First-principles data

Q: What does DFT-LDA give for Sr-doped antipolar orthorhombic Pbca ZrO2 with 3.12% Sr on the cation sites and 1.56% charge-compensating O vacancies on the O sites (on a (111) polar-phase template at -2% epitaxial strain, in its own energetically favored orientation, one Zr31SrO63 quasirandom configuration) (remark: not checked against measurements)?
A: The total energy relative to the ferroelectric orthorhombic (Pca2_1) film is -20.3 meV per formula unit.

Q: What does r²SCAN give for monoclinic Hf0.5Zr0.5O2, space group P21/c, doped with yttrium (6.25% of cation sites) and containing 1.56% compensating oxygen vacancies (on a (001) polar-phase template at -1% epitaxial strain, in its own energetically favored orientation, one Hf15Zr15Y2O63 quasirandom configuration) (remark: not checked against measurements)?
A: The total energy relative to the ferroelectric orthorhombic (Pca2_1) film is -31.2 meV per formula unit.

Q: What does HSE06 on r2SCAN+rVV10 geometries give for ZrO2 (T phase, P42/nmc symmetry) (film constrained in plane to the (001) net of the polar phase, biaxially strained by -2%, in its own energetically favored orientation) (remark: the same calculation in r2SCAN+rVV10 missed its lab check)?
A: The total energy relative to the ferroelectric orthorhombic (Pca2_1) film is 22.2 meV per formula unit.

Q: What does HSE06 on r2SCAN+rVV10 geometries give for antipolar orthorhombic (Pbca) HfO2 with Ba on 3.12% of the cation sites and compensating vacancies on 1.56% of the O sites (clamped to the polar phase's (111) plane at -2% biaxial strain, in its own lowest orientation, one quasi-random Hf31BaO63 cell) (remark: not checked against measurements)?
A: The total energy relative to the ferroelectric orthorhombic (Pca2_1) film is -29.4 meV per formula unit.

Task: estimate the GGA-PBEsol result for Pca2₁ ZrO2 with 3.12% Mg on cation sites, compensated by vacancies on 1.56% of O sites (on a (111) polar-phase template at -1% epitaxial strain, in its own energetically favored orientation, one Zr31MgO63 quasirandom configuration) (remark: not checked against measurements).
Answer: total energy relative to the ferroelectric orthorhombic (Pca2_1) film 0.0 meV per formula unit

Q: What does r²SCAN give for Hf0.5Zr0.5O2 + 6.25 at.% Ti (cation basis), orthorhombic Pbca, antipolar (on a (111) polar-phase template at +1% epitaxial strain, in its own energetically favored orientation, one Hf15Zr15Ti2O64 quasirandom configuration) (remark: not checked against measurements)?
A: The total energy relative to the ferroelectric orthorhombic (Pca2_1) film is 2.0 meV per formula unit.

Task: estimate the DFT-LDA result for HfO2 + 6.25 at.% Si (cation basis), orthorhombic Pbca, antipolar (on a (111) polar-phase template at -2% epitaxial strain, in its own energetically favored orientation, one Hf30Si2O64 quasirandom configuration) (remark: not checked against measurements).
Answer: total energy relative to the ferroelectric orthorhombic (Pca2_1) film -7.0 meV per formula unit

Task: estimate the GGA-PBEsol result for Ga-doped antipolar orthorhombic Pbca Hf0.5Zr0.5O2 with 6.25% Ga on the cation sites and 1.56% charge-compensating O vacancies on the O sites (on a (111) polar-phase template at +1% epitaxial strain, in its own energetically favored orientation, one Hf15Zr15Ga2O63 quasirandom configuration) (remark: not checked against measurements).
Answer: total energy relative to the ferroelectric orthorhombic (Pca2_1) film 0.0 meV per formula unit

Task: estimate the HSE06 on r2SCAN+rVV10 geometries result for tetragonal P42/nmc ZrO2 with Ti substituting 6.25% of the cations (on a (111) polar-phase template at +3% epitaxial strain, in its own energetically favored orientation, one Zr30Ti2O64 quasirandom configuration) (remark: the same calculation in r2SCAN+rVV10 missed its lab check; the polar phase is strongly distorted; the tetragonal cell is distorted, and is tetragonal only on average).
Answer: total energy relative to the ferroelectric orthorhombic (Pca2_1) film -4.8 meV per formula unit

Task: estimate the HSE06 on r2SCAN+rVV10 geometries result for monoclinic (P21/c) HfO2 (clamped to the polar phase's (101) plane at 0% biaxial strain, in its own lowest orientation) (remark: not checked against measurements; the monoclinic phase is strongly distorted).
Answer: total energy relative to the ferroelectric orthorhombic (Pca2_1) film 25.4 meV per formula unit

Task: estimate the HSE06 on r2SCAN+rVV10 geometries result for monoclinic Hf0.5Zr0.5O2, space group P21/c, doped with calcium (3.12% of cation sites) and containing 1.56% compensating oxygen vacancies (on a (001) polar-phase template at +2% epitaxial strain, in its own energetically favored orientation, one Zr16Hf15CaO63 quasirandom configuration) (remark: not checked against measurements).
Answer: total energy relative to the ferroelectric orthorhombic (Pca2_1) film -90.0 meV per formula unit

Q: What does HSE06 on r2SCAN+rVV10 geometries give for t-ZrO2:Gd (P42/nmc) with 6.25% Gd on the cation sublattice and 1.56% charge-compensating V_O on the O sublattice (on a (001) polar-phase template at -2% epitaxial strain, in its own energetically favored orientation, one Zr30Gd2O63 quasirandom configuration) (remark: the same calculation in r2SCAN+rVV10 missed its lab check)?
A: The total energy relative to the ferroelectric orthorhombic (Pca2_1) film is -7.2 meV per formula unit.